Simulation summary

With HSE06 hybrid DFT, we obtain for Li2AuTaTe4 in P-42m, #111 (temperature: 300) a lattice thermal conductivity (LTC) along the highest-LTC direction, HSE06-BTE, 300 K of 4.03 W/m·K, a mean phonon thermal conductivity κ_ph at 300 K for isotopically pure material (Boltzmann transport, HSE06) of 2.34 W/m·K, a four-phonon contribution to the total scattering rate of heat-carrying phonons at 300 K (HSE06) of 36 %, a MFP below which phonons contribute 50% of κ_lat at 300 K (HSE06, BTE) of 94.3 nm, a HSE06 lattice thermal conductivity in the a direction at 300 K from the phonon BTE of 1.48 W/m·K and a lattice thermal conductivity along the b axis at 300 K from the Boltzmann transport equation with HSE06 of 1.48 W/m·K.

Calculations on a (12-1) slab of ordered Cd0.375Zn0.625Br2 in C2, #5 with r²SCAN+rVV10 yield a surface energy per unit area of 0.2 J m⁻².

Calculations on Ba2PbInTi2Nb2O12 in P-4m2, #115 with r2SCAN meta-GGA yield a magnetic moment of 0.0 Bohr magnetons per atom.

Calculations on a (012) slab of Cs2PbMgTe4 in Fddd, #70 with r²SCAN+rVV10 yield a surface energy per unit area of 0.2 J m⁻².

With r²SCAN+rVV10, we obtain for dipotassium diselenide in P-62m, #189 a cell volume per atom of 34 A^3/atom.

Calculations on Mg13O12(O2) in R-3, #148 with r²SCAN, harmonic yield a minimum optical phonon frequency at q = 0 (r2SCAN, imaginary given as negative) of 224 1/cm, a r2SCAN frequency of the highest-lying Γ phonon before the LO-TO correction of 1086 1/cm, a lowest r2SCAN phonon frequency at zone-boundary points q = G/2 (negative if imaginary) of 133 1/cm, a largest imaginary phonon frequency (r2SCAN, given as negative, 0 if none) of 0 1/cm, a maximum phonon frequency (r2SCAN) of 1086 1/cm and a r²SCAN mean phonon frequency of 394 1/cm.

With r²SCAN+rVV10, with independent particles, we obtain for Pt2HgIn3 in Pn-3m, #224 a film extinction coefficient at 193 nm of 1.46, a 193 nm refractive index (RI) of the film of 1.17 and a thickness needed to block 193 nm light to OD 3 of 76 nm.

Calculations on ordered NiGe0.25Si0.75 in Pm, #6 with r2SCAN meta-GGA yield a compression modulus of 172 GPa.

Calculations on a (210) slab of tungsten(VI) oxytetrachloride in I4, #79 with r²SCAN+rVV10 yield a surface energy per unit area of 0.1 J m⁻².

Calculations on GaSbSe in P2/m, #10 with r²SCAN+rVV10 yield a cell volume per atom of 27 A^3/atom.

Calculations on Au3ScO6 in P-1, #2 (temperature: 900, bands: hse06, carriers: electrons, doping: 19) with phonons at Γ and the response to a field (r²SCAN) yield a static relative permittivity supplied to AMSET of 11.5 and an effective energy of the polar optical phonons of 43 meV.

With r²SCAN+U, we obtain for CsNiO2 in Cmce, #64 an enthalpy of formation of -1.2 eV/atom.